Calculated properties

crystal  symmetry  functional  atomic volume [A^3/atom]
WAg  Cmmm  PBE  16.8